DFT results

DFT-r2SCAN run on AlNb₆Ta (R-3m) finished: formation energy = -0.09 eV/atom
DFT-r2SCAN run on Li4Cu2O (P4/nmm) finished: formation energy = -0.75 eV/atom
r2SCAN+rVV10 run on BrO₄ThV (C2/m) finished: formation energy = -3.04 eV/atom
DFT-r2SCAN run on Al₂BaGe₂Sr₂ (Immm) finished: formation energy = -0.59 eV/atom
HSE06+D3 run on GeLi₂SrTe₄ (I-42m) finished: formation energy = -0.97 eV/atom
DFT-r2SCAN run on Co₂FeMn (Fm-3m) finished: formation energy = -0.20 eV/atom
DFT-r2SCAN run on Mg₅Rh₆Tl (Immm) finished: formation energy = -0.41 eV/atom
r2SCAN+rVV10 run on Al₂As₄InTl (I-4) finished: formation energy = -0.37 eV/atom
DFT-r2SCAN run on Hf₇O₁₆Zr (P-1) finished: formation energy = -3.79 eV/atom
DFT-r2SCAN run on InP finished: formation energy = -0.38 eV/atom [measured: formation enthalpy -85 kJ/mol (cubic)]
r2SCAN+rVV10 run on SrO2 (Pa-3) finished: formation energy = -2.04 eV/atom [measured: SrO2 (I4/mmm): formation enthalpy -154 kcal/mol (298 K)]
DFT-r2SCAN run on O₁₁Pb₃Si₃Sr₂ (P-6) finished: formation energy = -2.62 eV/atom
r2SCAN+rVV10 run on AuSbTe (P213) finished: formation energy = -0.05 eV/atom
r2SCAN+rVV10 run on Hg₂O₄S (P2/c) finished: formation energy = -1.08 eV/atom [measured: formation enthalpy -743.09 kJ/mol (298 K)]
DFT-HSE06 run on Ba₂HfNNbO₅ (P4mm) finished: formation energy = -2.90 eV/atom
r2SCAN+U run on O₅Pb₂W (C2/m) finished: formation energy = -1.84 eV/atom
DFT-r2SCAN run on AgSi2AsP2 (Cc) finished: formation energy = -0.09 eV/atom
DFT-r2SCAN run on NiBe3 (P21/m) finished: formation energy = -0.29 eV/atom
DFT-r2SCAN run on AlCl₃ (R-3c) finished: formation energy = -1.64 eV/atom [measured: AlCl3 (C2/m): formation enthalpy -704 kJ/mol (298 K)]
DFT-r2SCAN run on Be₆CO₁₂Si₄ (I-43m) finished: formation energy = -2.71 eV/atom
DFT-r2SCAN run on Cs2PdC2 (P-3m1) finished: formation energy = -0.05 eV/atom
r2SCAN+U run on Ca₂Co₁₁O₂₂ (P1) finished: formation energy = -1.27 eV/atom
r2SCAN+rVV10 run on AlLiS₄Si (P-42c) finished: formation energy = -1.05 eV/atom
r2SCAN+U run on K5CuO2(O2) (C2/c) finished: formation energy = -1.18 eV/atom